Calculated properties

At the TM level, MgCdSc3Ag intermetallic in I4/mmm, No. 139 (+1% (110) biaxial strain) shows a calculated E_gap of 0.00 eV.
At the rVV10 level, C10H6Se2 in P-1 (at 0.5 GPa) shows a CBM effective mass of 1.26 m0.
At the LDA level, Y2ScAlO6 (yttrium scandium aluminum oxide) in R-3, No. 148 shows a calculated E_gap of 4.33 eV.
According to rev-vdW-DF2, TiPt2Al intermetallic in P4/mmm, No. 123 (-2% (001) biaxial strain) has a calculated E_gap of 0.00 eV.
At the WC level, TiNb15 in Pm-3m shows a near-Fermi-level density of states (DOS, window half-width ≈ 0.4 eV) of 1.477 states/eV per atom.
At the r2SCAN level, MgSc5Mn3Ni3 intermetallic in Imm2, No. 44 shows an average volume per atom of 17.4 Å³ per atom.
At the PBEsol+SOC level, LaCoGe (lanthanum cobalt germanide) in P4/nmm, No. 129 shows a near-Fermi-level density of states (DOS, window half-width ≈ 0.2 eV) of 0.584 states/eV per atom, a largest local spin magnetic moment μ_spin of 0.450 Bohr magnetons and a maximum absolute m_orb over all atomic sites of 0.021 Bohr magnetons.
According to PBE0@PBE, ZrHfO4 in R-3m has a calculated min. direct gap of 6.290 eV.